GeSn5N8 (Pm), +3% shear strain between [001] and [010] by PBE => calculated smallest direct gap 0.193 eV
lithium vanadium oxide Li<sub>8</sub>VO<sub>6</sub> (R-3, no. 148), biaxially strained by +0.75% in the (0001) plane by PW91 => net moment 0.1 μB/atom
hafnium mononitride (Fm-3m, no. 225), in the TiN lattice by SevenNet-0 (machine-learned potential) => shear modulus (Hill average) 156.7 GPa, Young's modulus (Hill average) 414.3 GPa, elastic constant C11 1308 GPa, elastic constant C12 -71.24 GPa, elastic constant C44 16.72 GPa, Poisson's ratio (Hill average) 0.322; vs experiment: unstrained HfN (cubic, Fm-3m): shear modulus 202 GPa, Poisson's ratio 0.25; unstrained HfN (rock salt, Fm-3m): Young's modulus 498 GPa (orientation average from single-crystal elastic constants)
Sn<sub>2</sub>Ge<sub>5</sub>C (P3m1, no. 156) by PBE => density of states within about 0.2 eV of the Fermi level 0.088 states/eV per atom, shear modulus (Hill average) 37.87 GPa, Young's modulus (Hill average) 93.34 GPa, elastic constant C11 108.5 GPa, elastic constant C12 35.34 GPa, elastic constant C13 22.86 GPa
PtSeTe (P3m1, no. 156) by rev-vdW-DF2 => density of states within about 0.2 eV of the Fermi level 0.344 states/eV per atom, mean Fermi velocity 5.211 10⁵ m/s
delafossite CuRhO2 (R-3m), +1.5% biaxial strain in the (0001) plane by PBEsol => strain normal to the (0001) plane -1.196 %
VOF (R-3m) by r2SCAN => largest spin moment on one atom 1.938 μB
Ga2TeS (R-3m) by PBE => volume 23 Å³/atom
Ga4B2N3P3 (P3m1), at 1.5 GPa by PBEsol => density of states within about 0.4 eV of the Fermi level 0.153 states/eV per atom
K<sub>2</sub>CdSe<sub>2</sub>O<sub>6</sub> (R-3m, no. 166), (0001)-plane biaxial strain: +1%, cell clamped out of plane by PBE (remark: without LO-TO splitting) => top optical phonon 767 cm-1
AlB<sub>3</sub>N<sub>2</sub>P<sub>2</sub> (P-6m2, no. 187) by LDA => volume 13 Å³/atom
Co-Ni compound Co<sub>3</sub>Ni (P2/m, no. 10), ε = +1.5% along [001], all other strain components zero by PBEsol => calculated band gap 0.0 eV
ruthenium cobalt nickel silicide RuCoNiSi<sub>6</sub> (P3m1, no. 156), P = 4.5 GPa by r2SCAN => volume 13 Å³/atom
sodium silver chloride Na<sub>2</sub>Ag<sub>3</sub>Cl<sub>5</sub> (C2/m, no. 12), biaxially strained by -2% in the (100) plane by PBEsol => volume 21 Å³/atom
Zn<sub>2</sub>SSe (P-4m2, no. 115) by PET-OMat-S+D3(BJ) (machine-learned potential) => energy relative to the P3m1 structure -6.32 meV/atom
potassium niobium vanadium oxide KNb<sub>2</sub>VO<sub>7</sub> (Pmc2<sub>1</sub>, no. 26) by PBE+U => volume 14 Å³/atom